Relaxed structures from a DFT study of randomly placed Br atoms on Ta sites in Ta (Im-3m); 3.0 per 100 lattice sites

They can include metastable forms, forms that only their symmetry keeps from distorting, and reference structures, such as a clean host or a free molecule. Many lattices were held, and may come from another functional. Learned potentials proposed many of the starting structures, and made any amorphous part.

A periodic cell (6 Br and 194 Ta atoms), relaxed in PBEsol with the lattice free:
200
Lattice="-3.2901 -6.5634 -13.1143 3.2544 -13.0928 6.549 -14.75 -1.6616 4.9144" pbc="T T T"
Ta -4.918 -8.205 -11.478
Ta -6.548 -9.836 -9.851
Ta -3.294 -9.833 -9.838
Ta -6.548 -6.562 -9.847
Ta -3.275 -6.569 -9.844
Ta -8.193 -11.477 -8.267
Ta -1.67 -14.752 -8.199
Ta -4.941 -11.477 -8.196
Ta -1.65 -11.473 -8.186
Ta -18.026 -8.235 -8.196
Ta -14.741 -8.193 -8.192
Ta -8.193 -8.207 -8.189
Ta -4.921 -8.203 -8.202
Ta -4.921 -4.928 -8.202
Ta -11.452 -8.223 -8.141
Ta -6.571 -16.381 -6.572
Ta -3.306 -16.388 -6.558
Ta -13.127 -13.123 -6.577
Ta -9.838 -13.107 -6.591
Ta -6.584 -13.106 -6.598
Ta -3.308 -13.122 -6.57
Ta -16.386 -9.873 -6.568
Ta -9.841 -9.848 -6.596
Ta -6.555 -9.838 -6.587
Ta -3.29 -9.834 -6.559
Ta -13.115 -6.657 -6.571
Ta -9.848 -6.564 -6.571
Ta -6.548 -6.569 -6.57
Ta -3.28 -6.557 -6.565
Ta -13.106 -9.863 -6.508
Ta -8.207 -17.993 -4.927
Ta -4.945 -18.019 -4.929
Ta -1.653 -18.028 -4.934
Ta -14.768 -14.779 -4.922
Ta -8.216 -14.789 -4.931
Ta -11.491 -14.749 -4.928
Ta -4.955 -14.741 -4.925
Ta -1.672 -14.747 -4.927
Ta -14.762 -11.507 -4.916
Ta -11.534 -11.497 -4.926
Ta -4.878 -11.482 -4.934
Ta -1.653 -11.478 -4.926
Ta -14.766 -8.224 -4.923
Ta -11.46 -8.229 -4.924
Ta -4.935 -8.21 -4.928
Ta -1.68 -8.223 -4.937
Ta -8.196 -8.146 -4.936
Ta -8.205 -4.944 -4.934
Ta -4.925 -4.922 -4.925
Ta -1.64 -4.913 -4.924
Br -8.277 -11.522 -4.621
Ta -9.857 -16.408 -3.358
Ta -9.857 -19.578 -3.271
Ta -13.129 -16.413 -3.285
Ta -6.585 -16.38 -3.27
Ta -3.307 -16.381 -3.299
Ta -0.023 -16.391 -3.291
Ta -13.141 -13.146 -3.274
Ta -6.551 -13.149 -3.274
Ta -3.294 -13.128 -3.278
Ta -0.034 -13.098 -3.276
Ta -16.39 -9.864 -3.28
Ta -13.121 -9.859 -3.275
Ta -9.898 -9.813 -3.256
Ta -6.551 -9.817 -3.276
Ta -3.291 -9.833 -3.282
Ta -0.024 -9.846 -3.284
Ta -16.394 -6.589 -3.296
Ta -13.11 -6.564 -3.319
Ta -9.838 -6.579 -3.285
Ta -6.566 -6.561 -3.287
Ta -3.314 -6.561 -3.286
Ta -6.549 -3.301 -3.283
Ta -3.288 -3.285 -3.286
Ta -6.547 -19.625 -3.234
Ta -9.903 -13.193 -3.233
Ta -14.78 -18.063 -1.662
Ta -11.494 -18.05 -1.664
Ta -8.209 -18.042 -1.665
Ta -4.924 -18.014 -1.652
Ta -14.772 -14.771 -1.652
Ta -11.506 -14.794 -1.651
Ta -8.212 -14.758 -1.667
Ta -1.663 -14.748 -1.653
Ta -4.942 -11.483 -1.717
Ta -14.762 -8.228 -1.66
Ta -8.228 -8.2 -1.661
Ta -1.659 -8.205 -1.653
Ta -14.758 -4.928 -1.658
Ta -11.475 -4.929 -1.667
Ta -4.944 -4.927 -1.656
Ta -4.933 -14.744 -1.64
Ta -14.763 -11.504 -1.642
Ta -11.498 -11.495 -1.641
Ta -8.213 -11.484 -1.595
Ta -1.669 -11.484 -1.636
Ta -11.491 -8.208 -1.639
Ta -4.936 -8.2 -1.636
Ta -8.202 -4.919 -1.64
Ta -1.703 -4.928 -1.64
Ta -1.629 -1.652 -1.644
Ta -13.141 -6.598 -0.091
Ta -9.841 -3.29 -0.066
Ta -13.124 -19.671 -0.01
Ta -13.198 -16.414 -0.025
Ta -6.534 -16.387 -0.023
Ta -3.291 -16.387 -0.033
Ta -0.024 -16.376 -0.009
Ta -13.13 -13.14 -0.007
Ta -9.856 -13.082 0.007
Ta -6.58 -13.127 -0.016
Ta -3.298 -13.125 -0.015
Ta -0.01 -13.119 -0.01
Ta -13.126 -9.852 0.003
Ta -9.861 -9.83 -0.007
Ta -6.616 -9.808 -0.048
Ta -3.262 -9.827 -0.049
Ta -0.01 -9.838 -0.008
Ta -9.855 -6.561 -0.003
Ta -6.573 -6.557 -0.012
Ta -3.305 -6.56 -0.005
Ta -6.564 -3.318 -0.016
Ta -3.285 -3.275 -0.019
Ta -0.006 -3.255 0.029
Ta -0.068 -6.626 0.069
Br -9.823 -16.213 0.283
Ta -11.525 -4.998 1.507
Ta -11.514 -18.065 1.614
Ta -8.2 -18.057 1.625
Ta -4.932 -14.817 1.616
Ta -1.676 -14.734 1.629
Ta 1.612 -14.734 1.623
Ta -11.499 -11.476 1.64
Ta -8.26 -11.46 1.643
Ta -1.587 -11.483 1.627
Ta -14.828 -8.292 1.562
Ta -11.478 -8.197 1.631
Ta -8.21 -8.201 1.632
Ta -4.936 -8.156 1.63
Ta -1.674 -8.222 1.647
Ta -8.186 -4.974 1.636
Ta -14.773 -4.916 1.597
Ta -4.923 -4.909 1.608
Ta -1.644 -4.911 1.626
Ta -4.859 -1.631 1.625
Br -7.915 -1.53 1.634
Ta -11.553 -14.707 1.676
Ta -8.128 -14.674 1.677
Br -4.977 -11.13 1.668
Br -10.206 -3.466 3.246
Ta -13.132 -16.4 3.254
Ta -9.855 -16.379 3.294
Ta -6.594 -16.389 3.257
Ta -13.14 -13.116 3.289
Ta -9.842 -13.108 3.281
Ta -6.546 -13.098 3.283
Ta -3.299 -13.118 3.254
Ta -0.016 -13.12 3.274
Ta -13.132 -9.905 3.269
Ta -9.861 -9.811 3.287
Ta -6.622 -9.791 3.333
Ta -3.249 -9.807 3.307
Ta -0.009 -9.821 3.285
Br -13.535 -6.713 3.262
Ta -9.794 -6.582 3.265
Ta -3.282 -6.55 3.263
Ta -0.017 -6.562 3.274
Ta -6.562 -6.54 3.273
Ta -13.135 -3.281 3.274
Ta -6.465 -3.289 3.284
Ta -4.945 -14.746 4.833
Ta -11.488 -14.759 4.906
Ta -8.201 -14.744 4.922
Ta -1.675 -14.743 4.897
Ta -11.48 -11.479 4.917
Ta -8.205 -11.469 4.907
Ta -1.654 -11.452 4.886
Ta 1.626 -11.472 4.914
Ta -11.47 -8.182 4.906
Ta -8.214 -8.179 4.929
Ta -4.927 -8.181 4.913
Ta -1.645 -8.174 4.92
Ta -8.147 -4.892 4.915
Ta -4.932 -11.479 4.974
Ta -11.498 -4.992 5.003
Ta -9.857 -16.402 6.542
Ta -9.855 -13.099 6.538
Ta -3.263 -13.075 6.501
Ta -0.016 -13.097 6.537
Ta -13.117 -9.847 6.542
Ta -6.583 -9.825 6.538
Ta -13.107 -13.137 6.557
Ta -6.594 -13.133 6.56
Ta -9.838 -9.833 6.556
Ta -13.131 -6.593 6.625
Ta -11.487 -14.765 8.187
Ta -8.279 -14.728 8.171
Ta -11.485 -11.484 8.193
Ta -8.209 -11.488 8.178
Ta -9.835 -13.115 9.829

A periodic cell (6 Br and 194 Ta atoms), relaxed in PBEsol with the lattice free:
200
Lattice="-0.0016 -6.5609 -13.1099 -13.1151 -6.5479 3.2694 -6.561 13.1 -6.5448" pbc="T T T"
Ta -8.196 4.877 -18.03
Ta -16.416 -0.012 -16.381
Ta -13.12 -0.014 -16.375
Ta -9.824 -0.018 -16.377
Ta -6.515 -0.018 -16.361
Ta -6.562 3.176 -16.388
Ta -13.11 3.258 -16.384
Ta -9.821 3.263 -16.379
Br -6.54 6.909 -16.268
Ta -14.754 -1.672 -14.768
Ta -11.483 -1.649 -14.756
Ta -17.995 1.634 -14.797
Ta -14.746 1.621 -14.756
Ta -11.465 1.62 -14.756
Ta -8.206 4.885 -14.761
Ta -4.926 4.894 -14.762
Ta -18.06 -1.652 -14.722
Ta -8.232 -1.653 -14.724
Ta -8.203 1.618 -14.729
Ta -4.908 1.673 -14.728
Ta -11.474 4.892 -14.742
Br -5.031 -1.566 -14.438
Ta -9.839 -6.552 -13.112
Ta -6.576 -6.562 -13.103
Ta -3.265 -6.564 -13.097
Ta -16.413 -3.271 -13.11
Ta -13.115 -3.29 -13.117
Ta -9.841 -3.298 -13.15
Ta -3.258 -3.308 -13.121
Ta -16.323 -0.016 -13.113
Ta -13.116 -0.007 -13.126
Ta -9.848 -0.02 -13.082
Ta -3.231 0.017 -13.084
Ta -16.387 3.258 -13.112
Ta -13.108 3.266 -13.116
Ta -9.836 3.274 -13.109
Ta -6.569 3.299 -13.117
Ta -9.834 6.549 -13.123
Ta -6.574 6.552 -13.056
Ta -6.614 -3.335 -13.046
Ta -6.623 0.041 -13.039
Ta -14.681 -8.208 -11.484
Ta -11.477 -8.208 -11.489
Ta -8.201 -8.21 -11.473
Ta -4.918 -8.205 -11.478
Ta -11.536 -4.988 -11.54
Ta -14.765 -4.938 -11.481
Ta -4.923 -4.926 -11.486
Ta -1.663 -4.93 -11.512
Ta -14.762 -1.65 -11.47
Ta -11.512 -1.62 -11.501
Ta -14.745 1.638 -11.468
Ta -11.486 1.633 -11.481
Ta -4.928 1.639 -11.459
Ta -8.203 1.656 -11.492
Ta -14.759 4.904 -11.47
Ta -11.489 4.929 -11.478
Ta -8.196 4.927 -11.462
Ta -4.924 4.906 -11.49
Ta -8.215 8.191 -11.45
Ta -8.2 -4.938 -11.448
Ta -8.205 -1.641 -11.431
Ta -4.908 -1.648 -11.443
Ta -17.967 1.675 -11.418
Br -10.158 -3.399 -9.908
Ta -9.858 3.307 -9.904
Ta -13.11 -9.86 -9.836
Ta -9.818 -9.843 -9.847
Ta -13.113 -6.562 -9.835
Ta -9.837 -6.624 -9.831
Ta -6.574 -6.553 -9.834
Ta -3.345 -6.567 -9.842
Ta -16.399 -3.281 -9.836
Ta -13.16 -3.289 -9.836
Ta -6.483 -3.292 -9.827
Ta -3.27 -3.291 -9.834
Ta -6.545 -0.062 -9.846
Ta -16.409 -0.013 -9.846
Ta -13.099 -0.016 -9.839
Ta -3.27 -0.01 -9.84
Ta -9.903 0.053 -9.845
Ta -16.394 3.29 -9.82
Ta -13.108 3.28 -9.828
Ta -6.53 3.331 -9.83
Ta -9.849 6.534 -9.811
Ta -13.129 6.554 -9.825
Ta -6.552 6.556 -9.825
Ta -6.568 9.819 -9.814
Br -8.147 1.57 -8.479
Ta -14.757 1.618 -8.267
Ta -14.75 -8.201 -8.214
Ta -11.474 -8.208 -8.192
Ta -8.193 -8.196 -8.192
Ta -14.751 -4.914 -8.192
Ta -8.186 -4.93 -8.187
Ta -4.921 -4.927 -8.183
Ta -1.706 -4.878 -8.151
Ta -8.179 -1.753 -8.185
Ta -14.762 -1.636 -8.191
Ta -11.477 -1.614 -8.18
Ta -4.93 -1.632 -8.19
Ta -1.636 -1.635 -8.199
Ta -18.035 1.635 -8.188
Ta -11.578 1.639 -8.158
Ta -4.864 1.632 -8.192
Ta -18.06 4.924 -8.208
Ta -14.762 4.902 -8.197
Ta -11.491 4.893 -8.21
Ta -4.9 4.909 -8.196
Ta -8.178 5.001 -8.197
Ta -11.474 8.188 -8.178
Ta -8.201 8.184 -8.175
Ta -4.959 8.186 -8.182
Ta -11.504 -4.977 -8.145
Ta -13.115 -9.796 -6.568
Ta -13.121 -6.572 -6.552
Ta -6.552 -6.564 -6.555
Ta -9.834 -6.549 -6.562
Ta -16.397 -3.277 -6.574
Ta -13.094 -3.29 -6.571
Ta -6.56 -3.29 -6.56
Ta -0.005 -3.285 -6.557
Ta -16.414 -0.054 -6.599
Ta -9.804 -0.109 -6.587
Ta -3.28 -0.014 -6.56
Ta -16.446 3.311 -6.605
Ta -13.199 3.265 -6.571
Ta -13.106 6.53 -6.563
Ta -16.402 6.552 -6.562
Ta -9.836 -3.286 -6.48
Ta -3.295 -3.26 -6.544
Ta -13.087 0.019 -6.536
Ta -6.569 0 -6.542
Ta -3.261 3.249 -6.548
Ta -6.46 3.267 -6.538
Ta -9.833 6.587 -6.532
Ta -6.549 6.551 -6.538
Ta -9.834 9.825 -6.544
Ta -6.562 9.833 -6.526
Br -9.806 3.566 -6.381
Ta -11.331 1.607 -4.957
Ta -4.898 4.891 -4.961
Ta -11.46 -8.194 -4.925
Ta -14.739 -4.928 -4.923
Ta -11.481 -4.929 -4.918
Ta -8.184 -4.926 -4.912
Ta -4.917 -4.918 -4.918
Ta -14.732 -1.707 -4.935
Ta -4.913 -1.65 -4.917
Ta -11.479 -1.614 -4.917
Ta -8.177 -1.637 -4.92
Ta -1.642 -1.646 -4.911
Ta -8.175 1.632 -4.861
Ta -4.926 1.632 -4.915
Br -15.12 1.673 -4.923
Ta -18.032 4.907 -4.922
Ta -11.53 4.916 -4.875
Ta -14.763 4.979 -4.915
Ta -14.742 8.188 -4.92
Ta -11.47 8.18 -4.9
Ta -8.193 8.185 -4.909
Ta -4.899 8.168 -4.907
Ta -8.096 4.947 -4.847
Ta -13.11 -6.554 -3.277
Ta -9.83 -6.557 -3.279
Ta -13.097 -3.274 -3.287
Ta -9.833 -3.279 -3.276
Ta -6.557 -3.283 -3.275
Ta -3.281 -3.274 -3.274
Ta -13.078 0.015 -3.316
Ta -9.822 -0.003 -3.285
Ta -6.559 -0.011 -3.282
Ta -3.275 0 -3.287
Ta -13.092 3.255 -3.319
Ta -6.531 3.273 -3.29
Ta -3.253 3.255 -3.295
Ta -16.392 -0.042 -3.246
Ta -16.44 3.323 -3.231
Ta -9.811 3.286 -3.224
Ta -14.742 -1.633 -1.661
Ta -11.468 -1.632 -1.653
Ta -11.485 1.632 -1.681
Ta -14.75 -4.918 -1.65
Ta -11.469 -4.911 -1.639
Ta -8.194 -4.915 -1.636
Ta -1.65 -1.656 -1.638
Ta -8.199 -1.629 -1.643
Ta -4.93 -1.632 -1.637
Ta -14.749 1.643 -1.599
Ta -8.179 1.64 -1.634
Ta -4.913 1.566 -1.637
Ta -1.659 1.652 -1.644
Ta -13.121 -6.549 -0.008
Ta -13.11 -3.283 -0.014
Ta -9.833 -3.276 -0.011
Ta -6.554 -3.272 0.003
Ta -16.377 -0.02 -0.029
Ta -13.117 -0.014 -0.043
Ta -11.463 -4.905 1.625
Ta -13.112 -6.564 3.185

A periodic cell (6 Br and 194 Ta atoms), relaxed in PBEsol with the lattice free:
200
Lattice="0.025 -6.5472 13.1078 0.0073 -13.105 -6.559 16.3904 -0.0199 0.0214" pbc="T T T"
Ta 6.545 -13.108 -6.515
Ta 13.134 -13.119 -6.522
Ta 1.634 -11.464 -4.922
Ta 8.184 -11.492 -4.899
Ta 11.476 -11.496 -4.898
Ta 14.754 -11.504 -4.887
Ta 4.899 -11.39 -4.933
Ta 0.012 -13.119 -3.284
Ta 3.279 -13.067 -3.25
Ta 13.115 -13.139 -3.264
Ta 6.534 -13.029 -3.349
Ta 3.28 -9.852 -3.274
Ta 13.113 -9.853 -3.262
Ta 0.007 -9.834 -3.281
Ta 6.549 -9.789 -3.268
Ta 9.845 -9.845 -3.265
Ta 13.102 -6.564 -3.257
Ta 16.35 -6.578 -3.259
Ta 9.855 -13.04 -3.239
Ta 9.858 -6.64 -3.244
Ta 6.685 -6.504 -3.238
Ta 1.68 -14.742 -1.658
Br 7.906 -14.572 -1.665
Ta 4.93 -11.451 -1.654
Ta 14.784 -14.771 -1.627
Ta 4.926 -14.73 -1.589
Ta 11.594 -14.747 -1.59
Ta 1.642 -11.452 -1.629
Ta 11.483 -11.498 -1.627
Ta 14.771 -11.494 -1.636
Ta 8.203 -11.418 -1.632
Ta 1.62 -8.235 -1.584
Ta 4.962 -8.154 -1.636
Ta 8.211 -8.175 -1.615
Ta 11.484 -8.201 -1.614
Ta 14.753 -8.202 -1.622
Ta 11.481 -4.953 -1.632
Ta 1.622 -4.901 -1.623
Ta 4.957 -4.921 -1.625
Ta 8.215 -4.89 -1.552
Ta 14.749 -4.936 -1.609
Ta 3.25 -3.351 -0.062
Ta 3.315 -16.377 -0.007
Ta 0.026 -13.117 -0.023
Ta 3.3 -13.093 -0.005
Ta 9.882 -13.145 0.005
Ta 13.144 -13.117 0.025
Ta 16.392 -9.861 0.029
Ta 3.303 -9.807 -0.014
Ta 6.573 -9.826 -0.002
Ta 9.84 -9.843 0.01
Ta 13.109 -9.838 0.003
Ta 13.13 -6.583 0.011
Ta 0.019 -6.548 0.007
Ta 6.58 -6.546 -0.002
Ta 9.847 -6.531 0.023
Ta 6.573 -3.275 0.033
Ta 9.823 -3.278 0.011
Ta 13.098 -3.3 0.022
Ta 16.388 -3.294 0.026
Ta 9.826 -0.02 0.024
Ta 9.882 -16.411 0.098
Ta 6.552 -13.054 0.051
Ta 3.299 -6.549 0.064
Br 4.565 -1.548 1.487
Ta 11.497 -14.766 1.648
Ta 14.78 -14.766 1.648
Ta 1.675 -14.734 1.629
Ta 4.963 -14.736 1.644
Ta 1.667 -11.47 1.623
Ta 8.209 -11.497 1.631
Ta 11.486 -11.49 1.642
Ta 14.776 -11.491 1.638
Ta 1.659 -8.201 1.643
Ta 4.969 -8.198 1.644
Ta 8.213 -8.196 1.646
Ta 14.76 -8.206 1.649
Ta 4.955 -4.973 1.64
Ta 11.502 -4.959 1.628
Ta 1.67 -4.901 1.649
Ta 1.611 -1.641 1.629
Ta 8.267 -1.647 1.606
Ta 8.237 -14.767 1.719
Ta 4.92 -11.447 1.653
Ta 11.475 -8.206 1.651
Ta 8.176 -4.868 1.673
Ta 14.77 -4.94 1.653
Ta 14.749 -1.672 1.66
Ta 11.472 -1.639 1.665
Ta 0.03 -16.373 3.267
Ta 3.31 -16.367 3.27
Ta 6.58 -16.385 3.296
Ta 9.858 -16.399 3.303
Ta 13.141 -16.392 3.294
Ta 0.019 -13.102 3.257
Ta 3.308 -13.1 3.266
Ta 6.57 -13.106 3.292
Ta 9.875 -13.121 3.275
Ta 13.128 -13.12 3.281
Ta 9.843 -9.866 3.28
Ta 13.127 -9.863 3.279
Ta 0.029 -9.829 3.263
Ta 3.305 -9.836 3.276
Ta 6.574 -9.84 3.283
Ta 0.029 -6.553 3.267
Ta 3.309 -6.555 3.298
Ta 6.6 -6.553 3.297
Ta 9.856 -6.622 3.299
Ta 13.129 -6.587 3.299
Ta 0.038 -3.282 3.274
Ta 3.309 -3.287 3.299
Ta 6.486 -3.334 3.31
Ta 13.179 -3.312 3.302
Br 10.154 -3.443 3.427
Ta 1.645 -17.984 4.878
Ta 4.95 -18.009 4.924
Ta 8.215 -18.027 4.942
Ta 11.491 -18.047 4.939
Ta 14.771 -18.046 4.935
Ta 8.219 -14.755 4.94
Ta 11.521 -14.782 4.906
Ta 1.649 -14.736 4.908
Ta 4.934 -14.745 4.914
Ta 14.779 -14.749 4.937
Ta 1.657 -11.466 4.902
Ta 4.946 -11.464 4.942
Ta 8.213 -11.488 4.882
Ta 11.498 -11.492 4.915
Ta 14.776 -11.486 4.925
Ta 1.67 -8.196 4.903
Ta 4.94 -8.201 4.922
Ta 8.205 -8.215 4.938
Ta 11.511 -8.218 4.923
Ta 14.784 -8.223 4.929
Ta 8.22 -4.999 4.935
Ta 1.675 -4.911 4.914
Ta 4.96 -4.914 4.931
Ta 14.788 -4.948 4.935
Ta 11.557 -5.014 5.021
Ta 3.232 -19.575 6.465
Ta 9.94 -13.184 6.516
Ta 3.293 -13.104 6.492
Ta 9.865 -9.83 6.475
Ta 0.035 -6.548 6.547
Ta 3.308 -6.545 6.547
Ta 0.036 -3.269 6.543
Ta 6.585 -16.37 6.567
Ta 9.86 -16.401 6.567
Ta 13.131 -16.408 6.582
Ta 16.392 -16.42 6.555
Ta 3.294 -16.349 6.555
Ta 6.53 -13.129 6.573
Ta 13.139 -13.128 6.56
Ta 16.399 -13.117 6.57
Ta 13.138 -9.857 6.568
Ta 3.295 -9.824 6.553
Ta 6.571 -9.819 6.592
Ta 16.4 -9.835 6.552
Ta 6.564 -6.558 6.567
Ta 9.864 -6.587 6.575
Ta 13.171 -6.594 6.585
Ta 6.611 -3.322 6.58
Ta 13.151 -3.311 6.594
Br 8.303 -11.654 7.938
Ta 1.602 -14.797 8.124
Ta 1.62 -11.413 8.147
Ta 8.232 -14.803 8.195
Ta 11.513 -14.763 8.207
Ta 14.767 -14.767 8.213
Ta 4.972 -14.685 8.223
Ta 4.847 -11.451 8.208
Ta 11.573 -11.499 8.209
Ta 14.779 -11.486 8.208
Ta 1.65 -8.182 8.177
Ta 4.948 -8.193 8.179
Ta 11.523 -8.21 8.161
Ta 14.777 -8.203 8.208
Ta 8.193 -8.128 8.201
Ta 1.673 -4.898 8.185
Ta 4.946 -4.914 8.211
Ta 8.216 -4.923 8.215
Ta 11.499 -4.941 8.22
Ta 14.781 -4.931 8.217
Br 2.94 -13.178 9.761
Ta 13.196 -9.853 9.84
Ta 0.041 -9.827 9.828
Ta 3.284 -9.758 9.837
Ta 6.463 -9.838 9.848
Ta 13.124 -6.58 9.847
Ta 0.02 -6.545 9.828
Ta 3.293 -6.532 9.81
Br 9.89 -9.503 9.925
Ta 6.576 -6.556 9.852
Ta 9.848 -6.531 9.854
Ta 4.933 -8.182 11.441
Ta 1.647 -8.188 11.456
Ta 8.148 -8.171 11.546
Ta 11.544 -8.167 11.534
Ta 14.773 -8.212 11.492
Ta 16.406 -6.574 13.122
